Calculated properties

Formula  Case  Theory  Remark  Result
CH₃OH(a) → CH₂OH(a) + H(a) on the Mo(321) surface with a preadsorbed chlorine density of 7.2 atoms/nm²  simulation cell of 1.11 nm² in the surface plane  harmonic transition-state theory on optB88-vdW//rev-vdW-DF2  the same calculation in rev-vdW-DF2 missed its lab check on clean surfaces' barriers  log10 kf(200 °C) in s⁻¹ -1.1; log10 kf(300 °C) in s⁻¹ 1.4; log10 kf(400 °C) in s⁻¹ 3.1; base-10 logarithm of the per-site reverse rate constant in s⁻¹ at 300 °C and unit coverages 2.9; log10 of the reactive sticking coefficient at 300 °C, neglecting site blocking by the layer -7.2
the reaction Mo(NH2)Br3* + H* → Mo(NH2)Br2* + HBr* on Mo/N-terminated β-Mo2N(001)  -  harmonic transition-state theory on rev-vdW-DF2  this method missed its lab check on barriers; the path's real top is probably higher; only an estimate, as no saddle converged  log10 of the site-normalized forward rate constant in s⁻¹ at unit coverages, 200 °C -15.8; log10 of the site-normalized forward rate constant in s⁻¹ at unit coverages, 300 °C -11.0; log10 of the site-normalized forward rate constant in s⁻¹ at unit coverages, 400 °C -7.6; base-10 logarithm of the per-site reverse rate constant in s⁻¹ at 300 °C and unit coverages 7.9
dissociation of adsorbed SiH₃N(CH₃)₂ into SiH₂N(CH₃)₂* and H* on Si-terminated WSi₂(112) (tetragonal phase) bearing 4.8 CH₃ per nm²  simulation cell of 1.24 nm² in the surface plane  harmonic transition-state theory on RPBE//rev-vdW-DF2  the surface itself rearranges; may be too fast, as any rise to the separated fragments isn't counted; the reactant is unbound in this method, so this means little  log10 kf(200 °C) in s⁻¹ -13.1; log10 kf(300 °C) in s⁻¹ -8.9; log10 kf(400 °C) in s⁻¹ -6.0
reaction Al(N(CH3)2)2Cl* → Al(N(CH3)2)Cl* + N(CH3)2* on Al/Cu-terminated θ-CuAl2(101)  -  harmonic transition-state theory on optB88-vdW//rev-vdW-DF2  the same calculation in rev-vdW-DF2 missed its lab check on barriers  log10 kf(200 °C) in s⁻¹ 7.2; log10 kf(300 °C) in s⁻¹ 8.4; log10 kf(400 °C) in s⁻¹ 9.2; base-10 logarithm of the per-site reverse rate constant in s⁻¹ at 300 °C and unit coverages 9.3; log10 of the reaction probability per incident gas molecule at 300 °C 0.0
breakdown of Rh(CH₂CHCH₂)(CO)₂* into Rh(CO)₂* and CH₂CHCH₂* on an Rh(111) surface carrying a preadsorbed H layer of 9.9 atoms per nm²  simulation cell of 1.01 nm² in the surface plane  harmonic transition-state theory on optB88-vdW//rev-vdW-DF2  the same calculation in rev-vdW-DF2 missed its lab check on clean surfaces' barriers; the barrier may be too high, as the path starts above the reactants' lowest state; may be too fast, as any rise to the separated fragments isn't counted  log10 kf(200 °C) in s⁻¹ -3.2; log10 kf(300 °C) in s⁻¹ -0.4; log10 kf(400 °C) in s⁻¹ 1.5; log10 of the reactive sticking coefficient at 300 °C, neglecting site blocking by the layer 0.0
cyclo[CCCH₂CH₂CH(O)CCH₂CH]* + O* → cyclo[CCCH₂CH₂CH(O)CCHCH]* + OH* on Ir(100)  -  harmonic transition-state theory on RPBE//rev-vdW-DF2  -  log10 of the site-normalized forward rate constant in s⁻¹ at unit coverages, 200 °C 2.0; log10 of the site-normalized forward rate constant in s⁻¹ at unit coverages, 300 °C 4.0; log10 of the site-normalized forward rate constant in s⁻¹ at unit coverages, 400 °C 5.3; base-10 logarithm of the per-site reverse rate constant in s⁻¹ at 300 °C and unit coverages 1.8
TiSi₂(111) surface reaction Si₃H₈* → SiH₃SiHSiH₃* + H* (C54 structure, Si-terminated slab, 8.8 at./nm² of preadsorbed Br)  simulation cell of 1.36 nm² in the surface plane  harmonic transition-state theory on RPBE//rev-vdW-DF2  the surface itself rearranges; the layer rearranges into a lower form than its reference; it may split as it lands; the layer has a lower arrangement that the search missed; counts from the reactant's rearranged layer; the top may be too high, as its layer is in a higher form than the reactant's; the search may have missed a lower arrangement of the layer; may include a further rebuilding of the surface; the layer is metastable; the reactant is unbound in this method, so this means little  log10 kf(200 °C) in s⁻¹ -24.6; log10 kf(300 °C) in s⁻¹ -18.3; log10 kf(400 °C) in s⁻¹ -13.9
the reaction Si2H6* → SiH3SiH2* + H* on Ru(0001) precovered with 5.9 Cl per nm²  1.02 nm² cell  harmonic transition-state theory on rev-vdW-DF2  this method missed its lab check on clean surfaces' barriers; an adsorbate has partly split; it may split as it lands  log10 kf(200 °C) in s⁻¹ 13.0; log10 kf(300 °C) in s⁻¹ 13.1; log10 kf(400 °C) in s⁻¹ 13.1
reaction Al(MeCp)Cl2* → AlCl2* + (MeCp)* on Al-terminated D023-ZrAl3(110)  -  harmonic transition-state theory on RPBE//rev-vdW-DF2  -  log10 kf(200 °C) in s⁻¹ 8.6; log10 kf(300 °C) in s⁻¹ 9.4; log10 kf(400 °C) in s⁻¹ 9.9; base-10 logarithm of the per-site reverse rate constant in s⁻¹ at 300 °C and unit coverages 7.2; log10 of the reaction probability per incident gas molecule at 300 °C -0.3
formation of cyclo[C(CHCH₂)CHCHCHCH]* and H* from cyclo[C(CH₂CH₂)CHCHCHCH]* on the RuAl(110) facet with Al/Ru termination  -  harmonic transition-state theory on rev-vdW-DF2  this method missed its lab check on barriers  log10 kf(200 °C) in s⁻¹ 11.5; log10 kf(300 °C) in s⁻¹ 11.8; log10 kf(400 °C) in s⁻¹ 11.9; base-10 logarithm of the per-site reverse rate constant in s⁻¹ at 300 °C and unit coverages 4.9
elementary step SiHCl₃* → SiHCl₂* + Cl* on NiSi(111) (Ni/Si termination, PF₃ precoverage 2.6 nm⁻²)  simulation cell of 1.16 nm² in the surface plane  harmonic transition-state theory on RPBE//rev-vdW-DF2  the layer rearranges into a higher form than its reference, and a lower one may exist; the saddle is mainly another motion than the bond's breaking; the reactant is unbound in this method, so this means little  log10 kf(200 °C) in s⁻¹ -2.2; log10 kf(300 °C) in s⁻¹ 0.2; log10 kf(400 °C) in s⁻¹ 1.9
the reaction Ta(CH3)2(NH)Cl2* + H* → Ta(CH3)(NH)Cl2* + CH4* on N-terminated ε-TaN(10-11)  -  harmonic transition-state theory on RPBE//rev-vdW-DF2  a lower path, on which other bonds change too, may exist; the barrier may be far too high, as the path may not begin at the reactant's lowest pose  log10 of the site-normalized forward rate constant in s⁻¹ at unit coverages, 200 °C -7.9; log10 of the site-normalized forward rate constant in s⁻¹ at unit coverages, 300 °C -4.2; log10 of the site-normalized forward rate constant in s⁻¹ at unit coverages, 400 °C -1.6
SiF₂CH₃* fragmentation step giving CH₃* + SiF₂* on a Ti₅Si₃(0001) slab with an Si/Ti mixed termination  -  harmonic transition-state theory on optB88-vdW//rev-vdW-DF2  the same calculation in rev-vdW-DF2 missed its lab check on barriers; the program warned about an electronic state  log10 kf(200 °C) in s⁻¹ -3.0; log10 kf(300 °C) in s⁻¹ -0.1; log10 kf(400 °C) in s⁻¹ 1.9; base-10 logarithm of the per-site reverse rate constant in s⁻¹ at 300 °C and unit coverages -2.2
reaction MoBr₄* + H* → MoBr₃* + HBr* on Si-terminated Mo₃Si(110) precovered with 14.8 H per nm²  simulation cell of 1.35 nm² in the surface plane  harmonic transition-state theory on RPBE//rev-vdW-DF2  the layer rearranges into a higher form than its reference, and a lower one may exist; an adsorbed state may be short-lived; the barrier may be too high, as the path starts above the reactants' lowest state; may be too fast, as any rise to the separated fragments isn't counted  log10 of the site-normalized forward rate constant in s⁻¹ at unit coverages, 200 °C -6.5; log10 of the site-normalized forward rate constant in s⁻¹ at unit coverages, 300 °C -3.1; log10 of the site-normalized forward rate constant in s⁻¹ at unit coverages, 400 °C -0.6
PH₂(ads) → PH(ads) + H(ads) on CoSi₂(110) with mixed Co/Si termination  -  harmonic transition-state theory on rev-vdW-DF2  this method missed its lab check on barriers  log10 kf(200 °C) in s⁻¹ 10.2; log10 kf(300 °C) in s⁻¹ 10.8; log10 kf(400 °C) in s⁻¹ 11.2; base-10 logarithm of the per-site reverse rate constant in s⁻¹ at 300 °C and unit coverages 10.0
decomposition of Si₂H₆* to SiH₃SiH₂* + H* on Ru/Si-terminated RuSi(110) in the CsCl structure type, preloaded with 14.4 Si/nm²  simulation cell of 0.97 nm² in the surface plane  harmonic transition-state theory on optB88-vdW//rev-vdW-DF2  the same calculation in rev-vdW-DF2 missed its lab check on clean surfaces' barriers  log10 kf(200 °C) in s⁻¹ 4.9; log10 kf(300 °C) in s⁻¹ 6.1; log10 kf(400 °C) in s⁻¹ 7.0; log10 of the reaction probability per incident gas molecule at 300 °C -5.3
reaction Hf(CH3O)(MeCp)2(CH3)* → Hf(cyclo[C(CH2)CHCHCHCH])(CH3O)(MeCp)(CH3)* + H* on Hf/N-terminated HfN(100)  -  harmonic transition-state theory on optB88-vdW//rev-vdW-DF2  the same calculation in rev-vdW-DF2 missed its lab check on barriers  log10 kf(200 °C) in s⁻¹ 1.4; log10 kf(300 °C) in s⁻¹ 3.2; log10 kf(400 °C) in s⁻¹ 4.5; log10 of the reaction probability per incident gas molecule at 300 °C 0.0
decomposition of SiBr₂Cl* to SiBrCl* and Br* on the Sc/Si-terminated (010) surface of ScSi indexed with c < a < b  -  harmonic transition-state theory on r2SCAN+rVV10//rev-vdW-DF2  the same calculation in rev-vdW-DF2 missed its lab check on barriers; the saddle has no imaginary mode on a rigid slab; the barrier may be too low, as DFT didn't follow the whole path  log10 kf(200 °C) in s⁻¹ 12.1; log10 kf(300 °C) in s⁻¹ 12.2; log10 kf(400 °C) in s⁻¹ 12.2; base-10 logarithm of the per-site reverse rate constant in s⁻¹ at 300 °C and unit coverages 0.3
dissociation of adsorbed MoO₂Br₂ into adsorbed MoO₂Br and Br on Mo/Si-terminated tetragonal MoSi₂(110)  -  harmonic transition-state theory on RPBE//rev-vdW-DF2  it probably has a faster way to split  log10 kf(200 °C) in s⁻¹ 11.1; log10 kf(300 °C) in s⁻¹ 11.4; log10 kf(400 °C) in s⁻¹ 11.7; base-10 logarithm of the per-site reverse rate constant in s⁻¹ at 300 °C and unit coverages 9.8; log10 of the reaction probability per incident gas molecule at 300 °C 0.0
the reaction SiHCl3* → SiHCl2* + Cl* on Si-terminated NbSi2(10-12) precovered with 6.5 Br per nm²  1.53 nm² cell  harmonic transition-state theory on optB88-vdW//rev-vdW-DF2  the same calculation in rev-vdW-DF2 missed its lab check on clean surfaces' barriers; the surface itself rearranges; the layer rearranges into a higher form than its reference, and a lower one may exist  log10 kf(200 °C) in s⁻¹ -17.8; log10 kf(300 °C) in s⁻¹ -12.6; log10 kf(400 °C) in s⁻¹ -9.0; base-10 logarithm of the per-site reverse rate constant in s⁻¹ at 300 °C and unit coverages -5.4; log10 of the reactive sticking coefficient at 300 °C, neglecting site blocking by the layer -25.0
the reaction Al(acac)I2* → AlI2* + acac* on Al-terminated Ni2Al3(10-11)  acac: acetylacetonate  harmonic transition-state theory on RPBE//rev-vdW-DF2  DFT didn't follow the whole path  log10 kf(200 °C) in s⁻¹ 6.8; log10 kf(300 °C) in s⁻¹ 8.0; log10 kf(400 °C) in s⁻¹ 8.8; base-10 logarithm of the per-site reverse rate constant in s⁻¹ at 300 °C and unit coverages 5.4; log10 of the reaction probability per incident gas molecule at 300 °C -4.2
cleavage of Si₃H₈* into SiH₃SiHSiH₃* + H* on a TaSi₂(101̄2) slab terminated by Si and pre-covered by 7.9 CH₃ per nm²  simulation cell of 1.53 nm² in the surface plane  harmonic transition-state theory on optB88-vdW//rev-vdW-DF2  the same calculation in rev-vdW-DF2 missed its lab check on clean surfaces' barriers; the surface itself rearranges; the layer rearranges into a lower form than its reference; an adsorbed state may be short-lived; it may split as it lands; the layer has a lower arrangement that the search missed; the saddle has no imaginary mode on a rigid slab; counts from the reactant's rearranged layer; the top may be too high, as its layer is in a higher form than the reactant's; the saddle is mainly another motion than the bond's breaking; further bonds break past the saddle  log10 kf(200 °C) in s⁻¹ -10.4; log10 kf(300 °C) in s⁻¹ -7.1; log10 kf(400 °C) in s⁻¹ -4.7
the reaction SiH3Cl* → SiH3* + Cl* on Si-terminated NiSi2(111) precovered with 5.2 CH2CHCH2 per nm²  1.15 nm² cell  harmonic transition-state theory on rev-vdW-DF2  this method missed its lab check on clean surfaces' barriers; the surface itself rearranges; the layer has a lower arrangement that the search missed; the layer rearranges into a higher form than its reference, and a lower one may exist; the search may have missed a lower arrangement of the layer; only an estimate, as no saddle converged  log10 kf(200 °C) in s⁻¹ -12.6; log10 kf(300 °C) in s⁻¹ -8.5; log10 kf(400 °C) in s⁻¹ -5.6; base-10 logarithm of the per-site reverse rate constant in s⁻¹ at 300 °C and unit coverages -10.1
the reaction cyclo[CCHCHCHCHCH]* → cyclo[CCCHCHCHCH]* + H* on Pt(111)  -  harmonic transition-state theory on r2SCAN+rVV10//rev-vdW-DF2  the same calculation in rev-vdW-DF2 missed its lab check on barriers  log10 kf(200 °C) in s⁻¹ 4.6; log10 kf(300 °C) in s⁻¹ 6.4; log10 kf(400 °C) in s⁻¹ 7.7; base-10 logarithm of the per-site reverse rate constant in s⁻¹ at 300 °C and unit coverages 5.3